Simulation summary

Q: What does GGA-PBE give for HgZnPt2F12 (P-1)?
A: The calculated min. direct gap is 1.777 eV.

Q: What does r2SCAN0 give for Mg₂SnGeO₆ (R3)?
A: The calculated min. direct gap is 6.266 eV.